{"compound": "monoclinic ZrO2", "space_group": "P21/c", "system": "C on O's site next to interstitial H", "method": "HSE", "remark": "C_O–H_i(+7) may not be converged", "magnetic moment (q = +7) [μ_B]": 0}
{"compound": "baddeleyite-type HfO2", "system": "H at an interstitial site paired with N at an interstitial site (H_i–N_i)", "method": "HSE", "remark": "the host may rearrange around H_i–N_i(-4); H_i–N_i(-4) may not be converged; H_i–N_i can rearrange into a lower defect", "magnetic moment (q = -4) [μ_B]": 0}
{"compound": "α-quartz O2Si", "system": "Ga dopant on a Si site paired with a N dopant on an O site (GaSi–NO)", "method": "HSE", "magnetic moment (q = +1) [μ_B]": 1, "magnetic moment (q = 0) [μ_B]": 2, "magnetic moment (q = -1) [μ_B]": 1, "magnetic moment (q = -2) [μ_B]": 0}
{"compound": "tetragonal rutile O2Sn", "system": "N dopant on an O site paired with a Sb dopant on a Sn site (NO–SbSn)", "method": "HSE", "magnetic moment (q = +1) [μ_B]": 1, "magnetic moment (q = 0) [μ_B]": 0}
{"compound": "4H-CSi", "system": "Al dopant on a Si site paired with a B dopant on a Si site (AlSi–BSi)", "method": "HSE", "magnetic moment (q = 0) [μ_B]": 0, "magnetic moment (q = -1) [μ_B]": 1, "magnetic moment (q = -2) [μ_B]": 0}
{"compound": "wurtzite AlN", "space_group": "P63mc, No. 186", "system": "C dopant on a N site paired with a Sc dopant on an Al site (CN–ScAl)", "method": "HSE", "remark": "C_N–Sc_Al(+4) may not be converged", "magnetic moment (q = +4) [μ_B]": 1}
{"compound": "zinc-blende AsGa", "system": "Ga-on-As antisite paired with a Ga-on-As antisite (GaAs–GaAs)", "method": "HSE", "magnetic moment (q = +2) [μ_B]": 0, "magnetic moment (q = -1) [μ_B]": 1, "magnetic moment (q = -2) [μ_B]": 0}
{"compound": "anatase O2Ti", "system": "H at an interstitial site paired with H at an interstitial site (H_i–H_i)", "method": "HSE", "magnetic moment (q = +2) [μ_B]": 0}
{"compound": "bixbyite In2O3", "system": "Ge dopant on an In site paired with a Sn dopant on an In site (GeIn–SnIn)", "method": "HSE", "magnetic moment (q = +2) [μ_B]": 0}
{"compound": "h-BN", "space_group": "P63/mmc", "system": "N on B's site", "method": "HSE", "remark": "N_B(+2) may not be converged", "magnetic moment (q = +2) [μ_B]": 0}
{"compound": "B4 OZn", "system": "S dopant on an O site paired with the Zn vacancy (SO–VZn)", "method": "HSE", "remark": "S_O–v_Zn can rearrange into a lower defect", "magnetic moment (q = +1) [μ_B]": 1, "magnetic moment (q = 0) [μ_B]": 0, "magnetic moment (q = -2) [μ_B]": 0}
{"compound": "cubic Sc2O3", "space_group": "Ia-3", "system": "F on O's site next to a vacancy of O", "method": "HSE", "magnetic moment (q = +3) [μ_B]": 0, "magnetic moment (q = +2) [μ_B]": 1, "magnetic moment (q = +1) [μ_B]": 0, "magnetic moment (q = 0) [μ_B]": 1, "magnetic moment (q = -1) [μ_B]": 0, "magnetic moment (q = -3) [μ_B]": 0}